Simulation summary

Task: estimate the HSE06 ΔSCF on r2SCAN+rVV10 geometries result for a Cl atom (bonded to S; accepting an H bond from O; one of 2 alike) of intact adsorbed SOCl2 on amorphous HfO₂ with a surface OH density of 6.7 nm⁻² (adsorbed at a surface density of 0.84 × 10¹⁴ per cm²) (remark: not checked against measurements; one small patch, and a learned potential made the glass; at best metastable, as a reacted form is lower; less sure, as electrons probably drifted into a level that the hole pulls down).
Answer: EB(Cl 2p3/2) − EB(Cl 2p3/2, Cl bonded to S in SOCl₂ gas) -1.82 eV

Task: estimate the r2SCAN ΔSCF on r2SCAN+rVV10 geometries result for a Cl atom (in Cl4Ta; bonded to Ta, and to 2 Ru of the surface) of reacted TaCl5 (split into Cl4Ta (on Al and Ru) and Cl (on Al and Ru)) on bare RuAl(110) (coverage 1.00 per nm²) (remark: not checked against measurements; other products may be lower).
Answer: ΔEB(Cl 2p3/2) + Φ(adsorbate-free surface), relative to the average over 5 Cl bonded to Ta in gaseous TaCl₅ -2.51 eV, initial-state part of the Cl 2p3/2 shift (relative to Cl bonded to Ta in gaseous TaCl5, a mean over 5 such atoms, after adding the adsorbate-free surface's work function) 0.07 eV and final-state (screening) part of the Cl 2p3/2 shift (relative to Cl bonded to Ta in gaseous TaCl5, a mean over 5 such atoms, after adding the adsorbate-free surface's work function) -2.58 eV